Calculated properties

| crystal | symmetry | case | method | mean atomic volume [Å3/atom] |
|---|---|---|---|---|
| MoHfP2 | P-3m1 | +3.6% uniaxial strain along [11-20] | LDA | 16 |
| tetragonal Pb3Hf2TiO9 | #123 | under 8 GPa pressure | MACE-MPA-0 (machine-learned potential) | 13 |
| MoVC2 | R-3m | - | PBEsol | 9 |
| tetragonal Hf3Nb2O10 | #139 | ε_biax = +1.2% in the (001) plane | PET-MAD-S 1.6 (machine-learned potential) | 11 |